Simulation summary

Al2MgSe4 (P-3m1), gap: HSE06, wavelength: 589, thickness: 500 by r2SCAN+rVV10 with independent particles and HSE06's gap → variation of the optical absorption onset with polarisation 0.23 eV, optical absorption coefficient α at 589 nm 0.12 per μm, theoretical maximum solar cell efficiency for a film 500 nm thick 8.2 %, ion-clamped dielectric constant within the independent-particle approximation (IPA) 5.52